Computed values

With AM05, we obtain for a neutral Sb vacancy defect in rhombohedral NaBa<sub>3</sub>SbO<sub>6</sub> [R-3c] (44-atom cell, chemical potentials of the pure elements) (remark: doubtful: it includes the strain energy of another functional's geometry) an energy of formation of 12.40 eV.

Calculations on a Cd atom occupying a Zn lattice site in rhombohedral Sc<sub>4</sub>Pd<sub>2</sub>NiZn [R-3m] (substituted fraction x = 1/4) with r²SCAN+SOC yield a ΔE<sub>sub</sub> of 0.33 eV.

Calculations on a neutral Co-on-Fe antisite defect in orthorhombic FeRh<sub>4</sub>Co [Pmmm] (48-atom cell, chemical potentials of the pure elements) with DFT-PBEsol (remark: doubtful) yield an energy of formation of 0.13 eV.

Calculations on a neutral In vacancy defect in tetragonal Y<sub>2</sub>IrIn [P4/mmm] (32-atom cell, chemical potentials of the pure elements) with PET-OMAD-S (machine-learned potential) yield an energy of formation of 1.64 eV.

With DFT-PBEsol, we obtain for the (111) surface of Sc6Al2O [Fm-3m] (15.2 Å film) an electronic DOS in a window of about ±0.2 eV centered on the Fermi energy of 1.118 states/eV per atom.

Calculations on tetragonal Ca<sub>2</sub>RhN<sub>2</sub>(001) surface [I4/mmm] (d<sub>slab</sub> = 12.2 Å) with DFT-HSE06 (remark: doubtful: it includes the strain energy of another functional's geometry) yield a surface energy σ of 0.81 J/m2.

Calculations on a neutral C-on-N antisite defect (site 5 of 5) in trigonal Nb<sub>3</sub>Mo<sub>3</sub>CN<sub>5</sub> [P3m1] (48 atoms per supercell) with DFT-PBEsol yield an electronic DOS in a window of about ±0.4 eV centered on the Fermi energy of 0.428 states/eV per atom.

Calculations on A-type gadolinium(III) oxide(11-20) surface (d<sub>slab</sub> = 7.4 Å) with rigid-ion Morse (force field) yield a surface energy σ of 1.21 J/m2.

With rVV10, we obtain for a sheet of ZrSnPtS6 [Cm] (1 layer) a cleavage energy of 0.39 J/m2.

With SevenNet-l3i5 (machine-learned potential), we obtain for RbKAg2Cl6 [P-1] (remark: doubtful: it relaxed to a cell whose proportions differ from the given one's by over 8%) a transverse acoustic velocity v<sub>T</sub> in polycrystalline form of 1.500 km/s and a Debye temperature from elastic wave velocities of 154.0 K.

With DFT-PBEsol, we obtain for monoclinic Au<sub>7</sub>Ag<sub>2</sub>In<sub>2</sub>(110) surface [C2/m] (d<sub>slab</sub> = 12.4 Å) (remark: doubtful: the cells may differ in a second way, such as a distortion that only some of them made, so their differences needn't come from the stated change) an electronic DOS in a window of about ±0.2 eV centered on the Fermi energy of 0.391 states/eV per atom.

With DFT-HSE06, we obtain for orthorhombic TaW<sub>3</sub>(010) surface [Immm] (d<sub>slab</sub> = 4.5 Å) a work function Φ of 4.72 eV.

With revTPSS, we obtain for a neutral Mg-on-La antisite in MgLaPd [P-62m] (27-atom cell, from the pure elements) (remark: doubtful: it includes the strain energy of another functional's geometry) an energy of formation of 0.91 eV.

With DFT-PBEsol, we obtain for rhombohedral Pd<sub>2</sub>NiAu(10-10) surface [R-3m] (d<sub>slab</sub> = 4.0 Å) a computed band-gap energy of 0.00 eV.

Calculations on rhombohedral NaBaSr<sub>3</sub>Ta<sub>3</sub>O<sub>12</sub> [R-3m] with DFT-r2SCAN (remark: doubtful: the cell and its end members may not have kept one structure) yield a NaBa<sub>4</sub>Ta<sub>3</sub>O<sub>12</sub>–NaSr<sub>4</sub>Ta<sub>3</sub>O<sub>12</sub> mixing energy (Im-3m endmembers as reference) of 1.684 meV/atom.

Calculations on cubic KSrRhH<sub>6</sub>(110) surface [F-43m] (d<sub>slab</sub> = 10.8 Å) with DFT-r2SCAN yield an electron affinity χ of 1.97 eV.

With DFT-r2SCAN, we obtain for an Ag atom occupying a Mn lattice site in tetragonal MnGaGe [P4/nmm] (substituted fraction x = 1/8) an electronic DOS in a window of about ±0.4 eV centered on the Fermi energy of 0.400 states/eV per atom, a DOS spin polarization near E<sub>F</sub> of -25.05 % and a largest single-site spin moment (m<sub>max</sub>) of 3.509 μ_B.

With v2-sregTM, we obtain for a (100) thin film of ZrNb<sub>2</sub>C<sub>2</sub> (~10 Å thick, indexed on the ordered crystal's axes, outermost C replaced by Ge) a work function Φ of 4.59 eV.

With DFT-HSE06, we obtain for tetragonal Mg<sub>4</sub>Rh<sub>3</sub>Cu(100) surface [I4/mmm] (d<sub>slab</sub> = 4.4 Å) a computed band-gap energy of 0.00 eV.

With DFT-r2SCAN, we obtain for the (010) surface of Cd3ZnSe3Te [Cm] (10.7 Å film) a surface energy σ of 0.27 J/m2.

Calculations on ScInSi2O7 [Imma] with rSCAN yield a CBM effective mass of 0.50 m₀.

With DFT-PBEsol, we obtain for the (111) surface of Ni [Fm-3m] (6.0 Å film) an electronic DOS in a window of about ±0.2 eV centered on the Fermi energy of 1.912 states/eV per atom, a DOS spin polarization near E<sub>F</sub> of -83.44 % and a largest single-site spin moment (m<sub>max</sub>) of 0.681 μ_B.

Calculations on orthorhombic MoAlB<sub>4</sub> [Immm] with PBEsol+DMFT yield a largest long-lived d-shell local moment in the paramagnetic state of 0.106 μ_B and a largest instantaneous d-shell magnetic moment of 1.693 μ_B.

Calculations on a Sc atom occupying a Zr lattice site in monoclinic ZrTeSe<sub>4</sub> [P2/m] (substituted fraction x = 1/4) with HSE06+D3(BJ) yield a computed widest band gap in the vicinity of the Fermi level of 1.222 eV and a computed highest occupied to lowest unoccupied eigenvalue gap of 0.000 eV.

With DFT-r2SCAN, we obtain for tetragonal Sc<sub>3</sub>HfCu<sub>2</sub>(110) surface [P4/mmm] (d<sub>slab</sub> = 4.5 Å) a work function Φ of 3.28 eV.

Calculations on Nb2SnO6 [C2/m] with DFT-r2SCAN (remark: doubtful) yield a CBM effective mass of 0.96 m₀.

Calculations on hexagonal ZrCuAl(10-10) surface [P-62m] (d<sub>slab</sub> = 11.3 Å) with HSEsol yield a work function Φ of 3.53 eV.

With MS-B86bl, we obtain for Mg6AlO8 [Fm-3m] an electronic DOS in a window of about ±0.4 eV centered on the Fermi energy of 0.569 states/eV per atom.

Calculations on a Ga atom occupying an In lattice site in monoclinic MgCuInTe<sub>3</sub> [Cm] (substituted fraction x = 1/6) with PET-OMAD-S (machine-learned potential) yield a ΔE<sub>sub</sub> of 0.04 eV.

With DFT-HSE06, we obtain for a neutral Sc-on-Pt antisite (11-fold site) in ScPt5P [P4/mmm] (28-atom cell, from the pure elements) (remark: doubtful: it includes the strain energy of another functional's geometry) an energy of formation of -0.25 eV.

With optPBE-vdW, we obtain for the (101) surface of Zr2MoGe2 [P4/mbm] (9.9 Å film) an electronic DOS in a window of about ±0.2 eV centered on the Fermi energy of 0.661 states/eV per atom.

Calculations on monoclinic Ba<sub>2</sub>PtPd(010) surface [P2<sub>1</sub>/m] (d<sub>slab</sub> = 4.6 Å) with DFT-r2SCAN yield a work function Φ of 1.90 eV.